Relaxed structures from a DFT study of atomic Br adsorbed on Al-terminated Al3Ta(110) precovered with 2.9 I per nm²

They can include metastable forms and reference structures, such as a clean host or a free molecule. Learned potentials proposed many of the starting structures, and made any amorphous part.

A slab (Al66I4Ta18), relaxed in rev-vdW-DF2 with the first 48 atoms held:
88
Lattice="10.8783 0 0 -2.7196 12.8247 0 0 0 25" pbc="T T F"
Al 1.36 2.138 6
Al 4.079 2.138 6
Al 6.799 2.138 6
Al 9.518 2.138 6
Al -1.36 6.412 6
Al 1.36 6.412 6
Al 4.079 6.412 6
Al 6.799 6.412 6
Al -1.36 10.687 6
Al 1.36 10.687 6
Al 4.079 10.687 6
Al 6.799 10.687 6
Al 0 0 7.36
Ta 2.72 0 7.36
Al 5.439 0 7.36
Ta 8.159 0 7.36
Ta 0 4.275 7.36
Al 2.72 4.275 7.36
Ta 5.439 4.275 7.36
Al 8.159 4.275 7.36
Al 0 8.55 7.36
Ta 2.72 8.55 7.36
Al 5.439 8.55 7.36
Ta 8.159 8.55 7.36
Al 1.36 2.138 8.72
Al 4.079 2.138 8.72
Al 6.799 2.138 8.72
Al 9.518 2.138 8.72
Al -1.36 6.412 8.72
Al 1.36 6.412 8.72
Al 4.079 6.412 8.72
Al 6.799 6.412 8.72
Al -1.36 10.687 8.72
Al 1.36 10.687 8.72
Al 4.079 10.687 8.72
Al 6.799 10.687 8.72
Ta 0 0 10.079
Al 2.72 0 10.079
Ta 5.439 0 10.079
Al 8.159 0 10.079
Al 0 4.275 10.079
Ta 2.72 4.275 10.079
Al 5.439 4.275 10.079
Ta 8.159 4.275 10.079
Ta 0 8.55 10.079
Al 2.72 8.55 10.079
Ta 5.439 8.55 10.079
Al 8.159 8.55 10.079
Al 1.359 2.138 11.415
Al 4.079 2.137 11.415
Al 6.799 2.138 11.415
Al 9.518 2.137 11.415
Al -1.357 6.408 11.423
Al 1.356 6.408 11.423
Al 4.082 6.408 11.423
Al 6.795 6.408 11.423
Al -1.356 10.691 11.423
Al 1.356 10.692 11.423
Al 4.083 10.691 11.423
Al 6.796 10.692 11.423
Ta 2.719 8.55 12.725
Ta 8.158 8.55 12.725
Ta 2.719 0.001 12.772
Ta 8.158 0.001 12.772
Ta -0.001 4.274 12.772
Ta 5.438 4.274 12.772
Al 2.719 4.298 12.974
Al 8.158 4.298 12.974
Al 2.719 12.802 12.973
Al 8.158 12.802 12.974
Al -0.001 8.55 13.075
Al 5.438 8.55 13.075
Al 1.359 2.137 14.053
Al 4.078 2.137 14.052
Al 6.798 2.137 14.053
Al 9.518 2.138 14.052
Al -1.352 6.41 14.138
Al 1.351 6.411 14.138
Al 4.087 6.411 14.138
Al 6.79 6.412 14.137
Al -1.353 10.688 14.138
Al 1.35 10.689 14.138
Al 4.086 10.688 14.138
Al 6.789 10.689 14.138
I 2.721 6.17 16.557
I 8.16 6.169 16.555
I 2.718 10.93 16.556
I 8.155 10.93 16.556

A slab (Al66I4Ta18), relaxed in rev-vdW-DF2 with the first 48 atoms held:
88
Lattice="10.8783 0 0 -2.7196 12.8247 0 0 0 25" pbc="T T F"
Al 1.36 2.138 6
Al 4.079 2.138 6
Al 6.799 2.138 6
Al 9.518 2.138 6
Al -1.36 6.412 6
Al 1.36 6.412 6
Al 4.079 6.412 6
Al 6.799 6.412 6
Al -1.36 10.687 6
Al 1.36 10.687 6
Al 4.079 10.687 6
Al 6.799 10.687 6
Al 0 0 7.36
Ta 2.72 0 7.36
Al 5.439 0 7.36
Ta 8.159 0 7.36
Ta 0 4.275 7.36
Al 2.72 4.275 7.36
Ta 5.439 4.275 7.36
Al 8.159 4.275 7.36
Al 0 8.55 7.36
Ta 2.72 8.55 7.36
Al 5.439 8.55 7.36
Ta 8.159 8.55 7.36
Al 1.36 2.138 8.72
Al 4.079 2.138 8.72
Al 6.799 2.138 8.72
Al 9.518 2.138 8.72
Al -1.36 6.412 8.72
Al 1.36 6.412 8.72
Al 4.079 6.412 8.72
Al 6.799 6.412 8.72
Al -1.36 10.687 8.72
Al 1.36 10.687 8.72
Al 4.079 10.687 8.72
Al 6.799 10.687 8.72
Ta 0 0 10.079
Al 2.72 0 10.079
Ta 5.439 0 10.079
Al 8.159 0 10.079
Al 0 4.275 10.079
Ta 2.72 4.275 10.079
Al 5.439 4.275 10.079
Ta 8.159 4.275 10.079
Ta 0 8.55 10.079
Al 2.72 8.55 10.079
Ta 5.439 8.55 10.079
Al 8.159 8.55 10.079
Al 1.358 2.132 11.422
Al 4.08 2.131 11.422
Al 6.797 2.132 11.421
Al 9.52 2.131 11.422
Al 1.36 6.407 11.426
Al 4.079 6.407 11.426
Al 6.799 6.407 11.426
Al 9.518 6.407 11.426
Al -1.359 10.686 11.418
Al 1.358 10.687 11.417
Al 4.08 10.686 11.417
Al 6.797 10.687 11.417
Ta -0.001 4.274 12.721
Ta 5.439 4.274 12.721
Ta 2.718 0.016 12.774
Ta 8.158 0.017 12.774
Ta 2.719 8.551 12.767
Ta 8.158 8.551 12.767
Al -0.001 0.044 12.976
Al 5.439 0.044 12.976
Al 2.719 4.281 12.98
Al 8.158 4.282 12.98
Al -0.001 8.535 13.041
Al 5.438 8.535 13.041
Al 4.074 10.701 14.05
Al 1.365 2.158 14.144
Al 4.074 2.159 14.144
Al 6.804 2.158 14.144
Al 9.512 2.159 14.144
Al -1.343 6.379 14.141
Al 1.343 6.379 14.141
Al 4.096 6.379 14.14
Al 6.781 6.379 14.141
Al -1.365 10.701 14.05
Al 1.362 10.701 14.051
Al 6.802 10.701 14.051
I 0 1.987 16.566
I 5.437 1.988 16.566
I 2.72 6.097 16.552
I 8.16 6.096 16.552

A slab (Al66I4Ta18), relaxed in rev-vdW-DF2 with the first 48 atoms held:
88
Lattice="10.8783 0 0 -2.7196 12.8247 0 0 0 25" pbc="T T F"
Al 1.36 2.138 6
Al 4.079 2.138 6
Al 6.799 2.138 6
Al 9.518 2.138 6
Al -1.36 6.412 6
Al 1.36 6.412 6
Al 4.079 6.412 6
Al 6.799 6.412 6
Al -1.36 10.687 6
Al 1.36 10.687 6
Al 4.079 10.687 6
Al 6.799 10.687 6
Al 0 0 7.36
Ta 2.72 0 7.36
Al 5.439 0 7.36
Ta 8.159 0 7.36
Ta 0 4.275 7.36
Al 2.72 4.275 7.36
Ta 5.439 4.275 7.36
Al 8.159 4.275 7.36
Al 0 8.55 7.36
Ta 2.72 8.55 7.36
Al 5.439 8.55 7.36
Ta 8.159 8.55 7.36
Al 1.36 2.138 8.72
Al 4.079 2.138 8.72
Al 6.799 2.138 8.72
Al 9.518 2.138 8.72
Al -1.36 6.412 8.72
Al 1.36 6.412 8.72
Al 4.079 6.412 8.72
Al 6.799 6.412 8.72
Al -1.36 10.687 8.72
Al 1.36 10.687 8.72
Al 4.079 10.687 8.72
Al 6.799 10.687 8.72
Ta 0 0 10.079
Al 2.72 0 10.079
Ta 5.439 0 10.079
Al 8.159 0 10.079
Al 0 4.275 10.079
Ta 2.72 4.275 10.079
Al 5.439 4.275 10.079
Ta 8.159 4.275 10.079
Ta 0 8.55 10.079
Al 2.72 8.55 10.079
Ta 5.439 8.55 10.079
Al 8.159 8.55 10.079
Al 1.36 2.137 11.413
Al 4.08 2.138 11.413
Al 6.799 2.137 11.413
Al 9.519 2.138 11.413
Al -1.36 6.419 11.421
Al 1.36 6.419 11.421
Al 4.079 6.419 11.42
Al 6.799 6.419 11.421
Al -1.359 10.68 11.421
Al 1.361 10.68 11.42
Al 4.08 10.68 11.421
Al 6.8 10.68 11.421
Ta 0 4.283 12.756
Ta 5.439 4.283 12.756
Ta 2.72 8.55 12.755
Ta 8.159 8.55 12.755
Ta 0 12.817 12.756
Ta 5.44 12.817 12.757
Al 0 8.55 12.949
Al 5.439 8.549 12.949
Al 2.72 4.295 13.026
Al 8.159 4.295 13.026
Al 2.72 12.805 13.026
Al 8.159 12.806 13.026
Al 1.36 2.138 14.043
Al 4.08 2.138 14.042
Al 6.8 2.138 14.043
Al 9.519 2.137 14.043
Al 1.376 6.434 14.133
Al 4.064 6.434 14.134
Al 6.815 6.434 14.133
Al 9.503 6.434 14.135
Al -1.374 10.665 14.132
Al 1.377 10.666 14.134
Al 4.065 10.666 14.133
Al 6.816 10.666 14.134
I -0.001 6.471 16.553
I 5.438 6.47 16.553
I 0.002 10.627 16.553
I 5.441 10.629 16.553

A slab (Al66I4Ta18), relaxed in rev-vdW-DF2 with the first 48 atoms held:
88
Lattice="10.8783 0 0 -2.7196 12.8247 0 0 0 25" pbc="T T F"
Al 1.36 2.138 6
Al 4.079 2.138 6
Al 6.799 2.138 6
Al 9.518 2.138 6
Al -1.36 6.412 6
Al 1.36 6.412 6
Al 4.079 6.412 6
Al 6.799 6.412 6
Al -1.36 10.687 6
Al 1.36 10.687 6
Al 4.079 10.687 6
Al 6.799 10.687 6
Al 0 0 7.36
Ta 2.72 0 7.36
Al 5.439 0 7.36
Ta 8.159 0 7.36
Ta 0 4.275 7.36
Al 2.72 4.275 7.36
Ta 5.439 4.275 7.36
Al 8.159 4.275 7.36
Al 0 8.55 7.36
Ta 2.72 8.55 7.36
Al 5.439 8.55 7.36
Ta 8.159 8.55 7.36
Al 1.36 2.138 8.72
Al 4.079 2.138 8.72
Al 6.799 2.138 8.72
Al 9.518 2.138 8.72
Al -1.36 6.412 8.72
Al 1.36 6.412 8.72
Al 4.079 6.412 8.72
Al 6.799 6.412 8.72
Al -1.36 10.687 8.72
Al 1.36 10.687 8.72
Al 4.079 10.687 8.72
Al 6.799 10.687 8.72
Ta 0 0 10.079
Al 2.72 0 10.079
Ta 5.439 0 10.079
Al 8.159 0 10.079
Al 0 4.275 10.079
Ta 2.72 4.275 10.079
Al 5.439 4.275 10.079
Ta 8.159 4.275 10.079
Ta 0 8.55 10.079
Al 2.72 8.55 10.079
Ta 5.439 8.55 10.079
Al 8.159 8.55 10.079
Al 1.36 2.129 11.426
Al 4.078 2.127 11.424
Al 6.797 2.135 11.421
Al 9.522 2.135 11.422
Al 1.359 6.412 11.419
Al 4.081 6.409 11.417
Al 6.8 6.406 11.425
Al 9.513 6.41 11.426
Al -1.356 10.678 11.427
Al 1.357 10.685 11.422
Al 4.078 10.688 11.416
Al 6.8 10.683 11.419
Ta 5.434 4.269 12.744
Ta 0 12.815 12.726
Ta 8.158 0.025 12.771
Ta 0.004 4.281 12.751
Ta 8.152 8.545 12.753
Ta 2.724 8.569 12.782
Al 0.006 0.023 12.984
Al 5.433 0.025 12.973
Al 2.719 4.255 13.041
Al 8.157 4.292 12.99
Al -0.005 8.578 12.987
Al 5.443 8.553 13.023
Al 4.073 6.398 14.047
Al 1.38 2.115 14.14
Al 4.053 2.113 14.139
Al 6.801 2.146 14.144
Al 9.522 2.15 14.145
Al -1.335 6.421 14.148
Al 1.367 6.405 14.054
Al 6.766 6.408 14.141
Al -1.392 10.704 14.144
Al 1.373 10.714 14.145
Al 4.1 10.706 14.054
Al 6.799 10.69 14.056
I 8.15 6.119 16.546
I -0.005 1.896 16.562
I 5.446 1.891 16.558
I 0.006 10.466 16.553

A slab (Al66BrI4Ta18), relaxed in rev-vdW-DF2 with the first 48 atoms held:
89
Lattice="10.8783 0 0 -2.7196 12.8247 0 0 0 25" pbc="T T F"
Al 1.36 2.138 6
Al 4.079 2.138 6
Al 6.799 2.138 6
Al 9.518 2.138 6
Al -1.36 6.412 6
Al 1.36 6.412 6
Al 4.079 6.412 6
Al 6.799 6.412 6
Al -1.36 10.687 6
Al 1.36 10.687 6
Al 4.079 10.687 6
Al 6.799 10.687 6
Al 0 0 7.36
Ta 2.72 0 7.36
Al 5.439 0 7.36
Ta 8.159 0 7.36
Ta 0 4.275 7.36
Al 2.72 4.275 7.36
Ta 5.439 4.275 7.36
Al 8.159 4.275 7.36
Al 0 8.55 7.36
Ta 2.72 8.55 7.36
Al 5.439 8.55 7.36
Ta 8.159 8.55 7.36
Al 1.36 2.138 8.72
Al 4.079 2.138 8.72
Al 6.799 2.138 8.72
Al 9.518 2.138 8.72
Al -1.36 6.412 8.72
Al 1.36 6.412 8.72
Al 4.079 6.412 8.72
Al 6.799 6.412 8.72
Al -1.36 10.687 8.72
Al 1.36 10.687 8.72
Al 4.079 10.687 8.72
Al 6.799 10.687 8.72
Ta 0 0 10.079
Al 2.72 0 10.079
Ta 5.439 0 10.079
Al 8.159 0 10.079
Al 0 4.275 10.079
Ta 2.72 4.275 10.079
Al 5.439 4.275 10.079
Ta 8.159 4.275 10.079
Ta 0 8.55 10.079
Al 2.72 8.55 10.079
Ta 5.439 8.55 10.079
Al 8.159 8.55 10.079
Al 1.358 2.133 11.421
Al 4.081 2.134 11.422
Al 6.795 2.13 11.426
Al 9.52 2.126 11.425
Al 1.359 6.405 11.425
Al 4.076 6.408 11.425
Al 6.802 6.406 11.425
Al 9.519 6.405 11.426
Al -1.361 10.685 11.421
Al 1.361 10.685 11.421
Al 4.083 10.681 11.428
Al 6.794 10.682 11.428
Ta 8.156 0.002 12.735
Ta 0.001 4.271 12.723
Ta 5.437 4.286 12.73
Ta 2.72 0.023 12.771
Ta 2.715 8.553 12.754
Ta 8.162 8.555 12.753
Al -0.006 0.03 12.986
Al 5.444 0.035 12.99
Al 2.718 4.289 12.985
Al 8.159 4.286 12.994
Al -0.001 8.54 13.046
Al 5.439 8.562 12.989
Al 6.815 2.145 14.144
Al 9.497 2.14 14.14
Al 1.361 2.153 14.142
Al 4.08 2.159 14.144
Al -1.343 6.389 14.138
Al 1.337 6.39 14.137
Al 4.093 6.405 14.142
Al 6.788 6.404 14.141
Al -1.354 10.691 14.055
Al 1.353 10.691 14.055
Al 4.053 10.705 14.14
Al 6.823 10.704 14.142
Br 5.439 10.422 16.278
I 2.715 6.13 16.548
I 0.005 1.947 16.558
I 5.433 1.951 16.563
I 8.165 6.134 16.551

A slab (Al66BrI4Ta18), relaxed in rev-vdW-DF2 with the first 48 atoms held:
89
Lattice="10.8783 0 0 -2.7196 12.8247 0 0 0 25" pbc="T T F"
Al 1.36 2.138 6
Al 4.079 2.138 6
Al 6.799 2.138 6
Al 9.518 2.138 6
Al -1.36 6.412 6
Al 1.36 6.412 6
Al 4.079 6.412 6
Al 6.799 6.412 6
Al -1.36 10.687 6
Al 1.36 10.687 6
Al 4.079 10.687 6
Al 6.799 10.687 6
Al 0 0 7.36
Ta 2.72 0 7.36
Al 5.439 0 7.36
Ta 8.159 0 7.36
Ta 0 4.275 7.36
Al 2.72 4.275 7.36
Ta 5.439 4.275 7.36
Al 8.159 4.275 7.36
Al 0 8.55 7.36
Ta 2.72 8.55 7.36
Al 5.439 8.55 7.36
Ta 8.159 8.55 7.36
Al 1.36 2.138 8.72
Al 4.079 2.138 8.72
Al 6.799 2.138 8.72
Al 9.518 2.138 8.72
Al -1.36 6.412 8.72
Al 1.36 6.412 8.72
Al 4.079 6.412 8.72
Al 6.799 6.412 8.72
Al -1.36 10.687 8.72
Al 1.36 10.687 8.72
Al 4.079 10.687 8.72
Al 6.799 10.687 8.72
Ta 0 0 10.079
Al 2.72 0 10.079
Ta 5.439 0 10.079
Al 8.159 0 10.079
Al 0 4.275 10.079
Ta 2.72 4.275 10.079
Al 5.439 4.275 10.079
Ta 8.159 4.275 10.079
Ta 0 8.55 10.079
Al 2.72 8.55 10.079
Ta 5.439 8.55 10.079
Al 8.159 8.55 10.079
Al 1.36 2.134 11.422
Al 4.076 2.137 11.415
Al 6.802 2.136 11.415
Al 9.517 2.134 11.423
Al 1.365 6.415 11.42
Al 4.08 6.422 11.423
Al 6.799 6.423 11.424
Al 9.512 6.416 11.421
Al -1.358 10.681 11.421
Al 1.361 10.68 11.42
Al 4.079 10.68 11.419
Al 6.798 10.681 11.421
Ta 0 4.268 12.744
Ta 0.004 12.819 12.74
Ta 5.435 12.818 12.741
Ta 5.44 4.29 12.751
Ta 2.721 8.549 12.752
Ta 8.158 8.561 12.759
Al 5.438 8.563 12.944
Al 0 0.007 12.988
Al 2.714 4.282 13.045
Al 8.165 4.286 13.05
Al 0.001 8.558 12.954
Al 2.719 12.804 13.023
Al 4.091 2.127 14.041
Al 6.788 2.128 14.041
Al 1.388 2.125 14.132
Al 9.491 2.127 14.131
Al 1.379 6.434 14.121
Al 4.068 6.432 14.134
Al 6.812 6.436 14.135
Al 9.496 6.439 14.124
Al -1.37 10.689 14.136
Al 1.377 10.672 14.134
Al 4.059 10.669 14.134
Al 6.812 10.686 14.138
Br 5.435 6.598 16.285
I 0.003 1.804 16.532
I 0.001 6.461 16.525
I 5.433 10.637 16.545
I 0.005 10.655 16.547

A slab (Al66BrI4Ta18), relaxed in rev-vdW-DF2 with the first 48 atoms held:
89
Lattice="10.8783 0 0 -2.7196 12.8247 0 0 0 25" pbc="T T F"
Al 1.36 2.138 6
Al 4.079 2.138 6
Al 6.799 2.138 6
Al 9.518 2.138 6
Al -1.36 6.412 6
Al 1.36 6.412 6
Al 4.079 6.412 6
Al 6.799 6.412 6
Al -1.36 10.687 6
Al 1.36 10.687 6
Al 4.079 10.687 6
Al 6.799 10.687 6
Al 0 0 7.36
Ta 2.72 0 7.36
Al 5.439 0 7.36
Ta 8.159 0 7.36
Ta 0 4.275 7.36
Al 2.72 4.275 7.36
Ta 5.439 4.275 7.36
Al 8.159 4.275 7.36
Al 0 8.55 7.36
Ta 2.72 8.55 7.36
Al 5.439 8.55 7.36
Ta 8.159 8.55 7.36
Al 1.36 2.138 8.72
Al 4.079 2.138 8.72
Al 6.799 2.138 8.72
Al 9.518 2.138 8.72
Al -1.36 6.412 8.72
Al 1.36 6.412 8.72
Al 4.079 6.412 8.72
Al 6.799 6.412 8.72
Al -1.36 10.687 8.72
Al 1.36 10.687 8.72
Al 4.079 10.687 8.72
Al 6.799 10.687 8.72
Ta 0 0 10.079
Al 2.72 0 10.079
Ta 5.439 0 10.079
Al 8.159 0 10.079
Al 0 4.275 10.079
Ta 2.72 4.275 10.079
Al 5.439 4.275 10.079
Ta 8.159 4.275 10.079
Ta 0 8.55 10.079
Al 2.72 8.55 10.079
Ta 5.439 8.55 10.079
Al 8.159 8.55 10.079
Al 1.361 2.134 11.416
Al 4.081 2.132 11.422
Al 6.797 2.132 11.421
Al 9.518 2.134 11.415
Al -1.357 6.409 11.423
Al 1.355 6.411 11.422
Al 4.082 6.407 11.423
Al 6.795 6.405 11.424
Al -1.357 10.691 11.424
Al 1.357 10.695 11.422
Al 4.084 10.694 11.424
Al 6.796 10.691 11.424
Ta 5.438 4.268 12.725
Ta 8.159 8.547 12.729
Ta 2.719 8.554 12.728
Ta 2.716 0.002 12.765
Ta 8.162 0.005 12.764
Ta 0.001 4.279 12.769
Al 5.439 0.016 12.948
Al 2.725 4.292 12.983
Al 8.154 4.29 12.98
Al 8.158 12.803 12.972
Al 0 8.549 13.072
Al 5.439 8.549 13.079
Al 1.348 2.131 14.053
Al 4.049 2.147 14.134
Al 6.828 2.148 14.136
Al 9.531 2.132 14.053
Al -1.355 6.408 14.137
Al 1.357 6.408 14.135
Al 4.098 6.395 14.13
Al 6.779 6.396 14.13
Al -1.355 10.696 14.135
Al 1.343 10.701 14.131
Al 4.097 10.7 14.131
Al 6.788 10.697 14.135
Br 2.717 10.844 16.272
I 5.437 2.094 16.532
I 8.171 6.138 16.548
I 2.712 6.163 16.549
I 8.159 10.924 16.552

A slab (Al66BrI4Ta18), relaxed in rev-vdW-DF2 with the first 48 atoms held:
89
Lattice="10.8783 0 0 -2.7196 12.8247 0 0 0 25" pbc="T T F"
Al 1.36 2.138 6
Al 4.079 2.138 6
Al 6.799 2.138 6
Al 9.518 2.138 6
Al -1.36 6.412 6
Al 1.36 6.412 6
Al 4.079 6.412 6
Al 6.799 6.412 6
Al -1.36 10.687 6
Al 1.36 10.687 6
Al 4.079 10.687 6
Al 6.799 10.687 6
Al 0 0 7.36
Ta 2.72 0 7.36
Al 5.439 0 7.36
Ta 8.159 0 7.36
Ta 0 4.275 7.36
Al 2.72 4.275 7.36
Ta 5.439 4.275 7.36
Al 8.159 4.275 7.36
Al 0 8.55 7.36
Ta 2.72 8.55 7.36
Al 5.439 8.55 7.36
Ta 8.159 8.55 7.36
Al 1.36 2.138 8.72
Al 4.079 2.138 8.72
Al 6.799 2.138 8.72
Al 9.518 2.138 8.72
Al -1.36 6.412 8.72
Al 1.36 6.412 8.72
Al 4.079 6.412 8.72
Al 6.799 6.412 8.72
Al -1.36 10.687 8.72
Al 1.36 10.687 8.72
Al 4.079 10.687 8.72
Al 6.799 10.687 8.72
Ta 0 0 10.079
Al 2.72 0 10.079
Ta 5.439 0 10.079
Al 8.159 0 10.079
Al 0 4.275 10.079
Ta 2.72 4.275 10.079
Al 5.439 4.275 10.079
Ta 8.159 4.275 10.079
Ta 0 8.55 10.079
Al 2.72 8.55 10.079
Ta 5.439 8.55 10.079
Al 8.159 8.55 10.079
Al 1.361 2.129 11.42
Al 4.082 2.131 11.419
Al 6.796 2.134 11.421
Al 9.518 2.131 11.421
Al -1.354 6.409 11.422
Al 1.362 6.403 11.425
Al 4.077 6.404 11.427
Al 6.792 6.409 11.422
Al -1.357 10.691 11.422
Al 1.357 10.689 11.416
Al 4.082 10.688 11.416
Al 6.797 10.692 11.421
Ta 0.003 4.271 12.72
Ta 5.436 4.274 12.723
Ta 8.158 8.552 12.748
Ta 2.722 0.013 12.765
Ta 8.154 0.012 12.765
Ta 2.719 8.546 12.759
Al -0.001 0.017 12.96
Al 5.439 0.044 12.975
Al 2.72 4.277 12.972
Al 8.159 4.28 12.978
Al -0.007 8.541 13.064
Al 5.445 8.541 13.062
Al 1.375 10.706 14.048
Al 4.06 10.706 14.047
Al 1.375 2.15 14.136
Al 9.501 2.149 14.138
Al 4.075 2.151 14.138
Al 6.804 2.15 14.142
Al -1.34 6.38 14.132
Al 1.346 6.381 14.137
Al 4.091 6.383 14.139
Al 6.78 6.38 14.131
Al -1.325 10.708 14.125
Al 6.762 10.709 14.126
Br 2.723 6.098 16.291
I 0.004 2.146 16.544
I 8.163 6.106 16.536
I 8.157 10.747 16.517
I 5.437 1.977 16.562
